LaP3O9 [C2221] by r²SCAN (remark: has imaginary modes) => most imaginary phonon frequency -17 cm-1, highest phonon frequency 1358 cm-1, highest longitudinal phonon frequency at gamma 1353 cm-1
1212-type TlSr2YCu2O7 by r²SCAN (remark: has imaginary modes) => most imaginary phonon frequency -109 cm-1, highest phonon frequency 687 cm-1, highest longitudinal phonon frequency at gamma 687 cm-1
Nb-1212 (Sr2GdCu2NbO8) [I4/mcm] by r²SCAN (remark: has imaginary modes) => most imaginary phonon frequency -81 cm-1, highest phonon frequency 857 cm-1
BiCuO2 [Immm] by r²SCAN (remark: has imaginary modes) => most imaginary phonon frequency -42 cm-1, highest phonon frequency 693 cm-1, highest longitudinal phonon frequency at gamma 693 cm-1
Bi(AsF6)F2 [P21/m] by r2SCAN+rVV10 (remark: has imaginary modes) => most imaginary phonon frequency -55 cm-1, highest phonon frequency 774 cm-1, highest longitudinal phonon frequency at gamma 774 cm-1
BiCuTeO6 [Pc] by r²SCAN (remark: has imaginary modes) => most imaginary phonon frequency -115 cm-1
TlCr2V3S8 [Cm] by r²SCAN (remark: has imaginary modes) => most imaginary phonon frequency -17 cm-1, highest phonon frequency 409 cm-1, highest longitudinal phonon frequency at gamma 408 cm-1
SbTeSe3 [P21/m] by r2SCAN+rVV10 (remark: has imaginary modes) => most imaginary phonon frequency -41 cm-1, highest phonon frequency 266 cm-1
La6Ti2O5S8 [P21/m] by r²SCAN (remark: has imaginary modes) => most imaginary phonon frequency -292 cm-1, highest phonon frequency 731 cm-1, highest longitudinal phonon frequency at gamma 720 cm-1
Zn2FeV3O8 [R-3m] by r2SCAN+U (remark: has imaginary modes) => most imaginary phonon frequency -315 cm-1, highest phonon frequency 702 cm-1
LiY(BH4)4 [P-42m] by r2SCAN+rVV10 (remark: has imaginary modes) => most imaginary phonon frequency -125 cm-1, highest phonon frequency 2590 cm-1
AgVF6 [P42/mcm] by r²SCAN (remark: has imaginary modes) => most imaginary phonon frequency -50 cm-1, highest phonon frequency 738 cm-1, highest longitudinal phonon frequency at gamma 730 cm-1
MnInF3 [P-1] by r2SCAN+U+rVV10 (remark: has imaginary modes) => most imaginary phonon frequency -40 cm-1, highest phonon frequency 417 cm-1, highest longitudinal phonon frequency at gamma 413 cm-1
La2BiO5 [P21/c] by r²SCAN (remark: has imaginary modes) => most imaginary phonon frequency -350 cm-1
CsInO2 [I-42d] by r²SCAN (remark: has imaginary modes) => most imaginary phonon frequency -21 cm-1, highest phonon frequency 683 cm-1
Pr2NiO4 [I4/mmm] by r2SCAN+U (remark: has imaginary modes) => most imaginary phonon frequency -116 cm-1, highest phonon frequency 757 cm-1, highest longitudinal phonon frequency at gamma 737 cm-1